## gas-phase reaction SbI → Sb + I
ωB97M-V//PBE0-D3(BJ) results
bond dissociation enthalpy at 298 K: 192.7 kJ/mol
ΔrG (298 K, 1 bar): 165 kJ/mol
ΔrG (500 K, 1 bar): 146 kJ/mol
ΔrG (700 K, 1 bar): 128 kJ/mol

## gas-phase reaction Si(NEt2)(OMe)3 → Si(OMe)3 + NEt2
PBE0-D3(BJ) results
remark: not checked against measurements
bond dissociation enthalpy at 298 K: 401.8 kJ/mol
ΔrS(298 K, 1 bar): 204 J/(mol K)

## gas-phase reaction InMe3(NHMe2) → InMe3 + HNMe2
r2SCAN-D4//PBE0-D3(BJ) results
remark: this method missed its lab check
bond dissociation enthalpy at 298 K: 77.8 kJ/mol

## gas-phase reaction Zn(iPr)Cl → ZnCl + iPr
ωB97M-V//PBE0-D3(BJ) results
remark: this method missed its lab check
bond dissociation enthalpy at 298 K: 268.2 kJ/mol
ΔrG (298 K, 1 bar): 217 kJ/mol
ΔrG (500 K, 1 bar): 181 kJ/mol
ΔrG (700 K, 1 bar): 146 kJ/mol

## gas-phase reaction NbBr4 → NbBr3 + Br
PBE0-D3(BJ) results
remark: not checked against measurements
bond dissociation enthalpy at 298 K: 340.1 kJ/mol
ΔrS(298 K, 1 bar): 146 J/(mol K)

## gas-phase reaction Hf(NMe2)4(AsH3) → Hf(NMe2)4 + AsH3
r2SCAN-D4//PBE0-D3(BJ) results
remark: not checked against measurements; a ligand is only loosely held
bond dissociation enthalpy at 298 K: 11.1 kJ/mol

## the gas-phase reaction WO3 → WO2 + O
r2SCAN-D4//PBE0-D3(BJ) results
remark: not checked against measurements
bond dissociation enthalpy at 298 K: 611.2 kJ/mol

## gas-phase reaction Lu(OMe)3 → Lu(OMe)2 + OMe
r2SCAN-D4//PBE0-D3(BJ) results
remark: not checked against measurements
bond dissociation enthalpy at 298 K: 420.9 kJ/mol

## gas-phase reaction MoH4 → MoH3 + H
PBE0-D3(BJ) results
remark: not checked against measurements
bond dissociation enthalpy at 298 K: 233.8 kJ/mol
ΔrS(298 K, 1 bar): 123 J/(mol K)

## gas-phase reaction B(OH) → B + OH
r2SCAN-D4//PBE0-D3(BJ) results
remark: not checked against measurements
bond dissociation enthalpy at 298 K: 646.0 kJ/mol

## gas-phase reaction Zr(MeCp)H3 → Zr(MeCp)H2 + H
r2SCAN-D4//PBE0-D3(BJ) results
remark: not checked against measurements
bond dissociation enthalpy at 298 K: 299.1 kJ/mol

## gas-phase reaction LaCl2 → LaCl + Cl
CCSD(T)//PBE0-D3(BJ) results
remark: not checked against measurements; a ground state's spin is unsure
bond dissociation enthalpy at 298 K: 483.5 kJ/mol

## gas-phase reaction SiMe3(NHtBu) → SiMe3 + NHtBu
PBE0-D3(BJ) results
remark: not checked against measurements
bond dissociation enthalpy at 298 K: 403.5 kJ/mol
ΔrS(298 K, 1 bar): 191 J/(mol K)

## gas-phase reaction GaF3(PH3) → GaF3 + PH3
r2SCAN-D4//PBE0-D3(BJ) results
remark: this method missed its lab check
bond dissociation enthalpy at 298 K: 90.3 kJ/mol

## the gas-phase reaction MoCp(CO)2(NO) → MoCp(CO)2 + NO
ωB97M-V//PBE0-D3(BJ) results
remark: not checked against measurements; unsure, as CCSD(T) disagrees; a ground state's spin is unsure
bond dissociation enthalpy at 298 K: 302.0 kJ/mol
ΔrG (298 K, 1 bar): 251 kJ/mol
ΔrG (500 K, 1 bar): 214 kJ/mol
ΔrG (700 K, 1 bar): 178 kJ/mol

## gas-phase reaction Mo(NtBu)2Me2 → Mo(NtBu)2Me + Me
ωB97M-V//PBE0-D3(BJ) results
bond dissociation enthalpy at 298 K: 289.0 kJ/mol
ΔrG (298 K, 1 bar): 239 kJ/mol
ΔrG (500 K, 1 bar): 205 kJ/mol
ΔrG (700 K, 1 bar): 171 kJ/mol

## gas-phase reaction In(allyl)Cl2 → InCl2 + allyl
ωB97M-V//PBE0-D3(BJ) in PySCF results
remark: not checked against measurements
bond dissociation enthalpy at 298 K: 194.0 kJ/mol

## the gas-phase reaction WCl5(NH2) → WCl5 + NH2
r2SCAN-D4//PBE0-D3(BJ) results
remark: not checked against measurements; spin-orbit coupling is treated only roughly
bond dissociation enthalpy at 298 K: 233.5 kJ/mol

## gas-phase reaction Ir(hfac)3 → Ir(hfac)2 + hfac, hfac: hexafluoroacetylacetonato
ωB97M(2)//PBE0-D3(BJ) results
remark: not checked against measurements
bond dissociation enthalpy at 298 K: 355.1 kJ/mol

## gas-phase reaction SnH2(NH2Me) → SnH2 + MeNH2
ωB97M(2)//PBE0-D3(BJ) results
remark: not checked against measurements
bond dissociation enthalpy at 298 K: 98.1 kJ/mol

## gas-phase reaction Co(CO)2(NO)(NMe3) → Co(CO)(NO)(NMe3) + CO
r2SCAN-D4//PBE0-D3(BJ) results
remark: this method missed its lab check; the functionals disagree widely; the program warned about an electronic state
bond dissociation enthalpy at 298 K: 171.9 kJ/mol

## gas-phase reaction Ru(nacnac)2 → Ru(nacnac) + nacnac, nacnac: N,N'-dimethyl-2,4-pentanediiminato
r2SCAN-D4//PBE0-D3(BJ) results
remark: not checked against measurements; a ground state's spin is unsure
bond dissociation enthalpy at 298 K: 421.9 kJ/mol

## gas-phase reaction WOF4(AsH3) → WOF4 + AsH3
CCSD(T)//PBE0-D3(BJ) results
bond dissociation enthalpy at 298 K: 36.0 kJ/mol

## gas-phase reaction TeH(hmds) → TeH + hmds, hmds: bis(trimethylsilyl)amido
ωB97M-V//PBE0-D3(BJ) results
remark: not checked against measurements; spin-orbit coupling is treated only roughly
bond dissociation enthalpy at 298 K: 224.8 kJ/mol
ΔrG (298 K, 1 bar): 173 kJ/mol
ΔrG (500 K, 1 bar): 139 kJ/mol
ΔrG (700 K, 1 bar): 105 kJ/mol

## gas-phase reaction Mg(iPr-amd)2 → Mg(iPr-amd) + iPr-amd, iPr-amd: N,N'-diisopropylacetamidinato
r2SCAN-D4//PBE0-D3(BJ) results
remark: not checked against measurements
bond dissociation enthalpy at 298 K: 419.0 kJ/mol

## gas-phase reaction MoF5(OMe) → MoF5 + OMe
CCSD(T)//PBE0-D3(BJ) results
remark: not checked against measurements
bond dissociation enthalpy at 298 K: 268.8 kJ/mol

## gas-phase reaction WMeCl5 → WCl5 + Me
r2SCAN-D4//PBE0-D3(BJ) results
remark: spin-orbit coupling is treated only roughly
bond dissociation enthalpy at 298 K: 98.3 kJ/mol

## the gas-phase reaction B(SiH3)Cl2 → BCl2 + SiH3
ωB97M-V//PBE0-D3(BJ) results
remark: not checked against measurements
bond dissociation enthalpy at 298 K: 365.9 kJ/mol
ΔrG (298 K, 1 bar): 323 kJ/mol
ΔrG (500 K, 1 bar): 293 kJ/mol
ΔrG (700 K, 1 bar): 263 kJ/mol

## gas-phase reaction NbF4(NMe2) → NbF4 + NMe2
r2SCAN-D4//PBE0-D3(BJ) results
remark: not checked against measurements
bond dissociation enthalpy at 298 K: 297.9 kJ/mol

## gas-phase reaction Pt(CO)3(PMe3) → Pt(CO)2(PMe3) + CO
CCSD(T)//PBE0-D3(BJ) results
remark: not checked against measurements
bond dissociation enthalpy at 298 K: 57.9 kJ/mol

## gas-phase reaction SnH3(OEt) → SnH3 + OEt
ωB97M(2)//PBE0-D3(BJ) results
remark: not checked against measurements
bond dissociation enthalpy at 298 K: 327.3 kJ/mol

## gas-phase reaction SiH3(iPr-amd) → SiH3 + iPr-amd, iPr-amd: N,N'-diisopropylacetamidinato
r2SCAN-D4//PBE0-D3(BJ) results
remark: not checked against measurements
bond dissociation enthalpy at 298 K: 346.5 kJ/mol